Computed values

DFT (r2SCAN) predicts that the iron cobalt boride Fe5Co3B8 [Pm] has a N(E) within ~0.4 eV of E_F of 0.535 states/eV per atom, a spin polarisation of the electronic states near the Fermi level of -26.31 % and a maximum site-projected spin moment of 2.094 Bohr magnetons.

hybrid DFT (HSE06) predicts that the Zn_Pd defect (next to 2 Cu, 3 In and 7 Pd) in intermetallic Pd4CuIn [C2/m] (1 in 24) has a N(E) within ~0.4 eV of E_F of 0.277 states/eV per atom.

HSE12s predicts that the v_Ti^{0} defect (next to 1 Ir, 4 Rh and 9 Ti) in intermetallic Ti4IrRh [P4/mmm] (24-atom cell) has a N(E) within ~0.4 eV of E_F of 0.553 states/eV per atom.

BEEF-vdW gives the Sn_Al defect in intermetallic Ti2Co4GaAl [P4/mmm] (1 in 4) a N(E) within ~0.4 eV of E_F of 0.499 states/eV per atom, a spin polarisation of the electronic states near the Fermi level of 54.32 %, a net magnetic moment of the simulation cell (spin only) of 9.002 Bohr magnetons and a maximum site-projected spin moment of 0.774 Bohr magnetons.

DFT (LDA) gives the Ni_Cu^{0} defect (14-fold site) in intermetallic YNi4Cu8 [C2/m] (26-atom cell) a N(E) within ~0.4 eV of E_F of 0.665 states/eV per atom.

AM05 gives intermetallic Ba4Au3Zn [Pmm2] a N(E) within ~0.4 eV of E_F of 0.674 states/eV per atom.

r²SCAN-L predicts that intermetallic Ru2IrCuAl2 [P4/mmm] has a N(E) within ~0.4 eV of E_F of 0.905 states/eV per atom.

BEEF-vdW gives the Ag_Au defect (5-fold site) in barium gold zinc germanide Ba2Au3Zn4Ge [P-4m2] (16.7% Ag) a N(E) within ~0.4 eV of E_F of 0.463 states/eV per atom.

hybrid DFT (HSE06) predicts that SrAuZn2Sn [I4mm] has a N(E) within ~0.4 eV of E_F of 0.301 states/eV per atom.

r²SCAN+D3(BJ) predicts that TaNbCSe2 [Cm] has a N(E) within ~0.4 eV of E_F of 0.229 states/eV per atom and an excess enthalpy over a mechanical mixture of R-3m Nb2CSe2 and R-3m Ta2CSe2 of -3.607 meV atom⁻¹.

DFT (r2SCAN) predicts that the Sn_Zn defect in Mg3Y3AgCuZn [P3] (1 in 6) has a N(E) within ~0.4 eV of E_F of 0.750 states/eV per atom.

r²SCAN-L predicts that a neutral Si vacancy (6-fold site) in Nb10Si7 [P-31m] (34-atom cell) (remark: doubtful: the average over energy may be far from the value at the Fermi level itself, and can even change the other way) has a N(E) within ~0.4 eV of E_F of 0.607 states/eV per atom.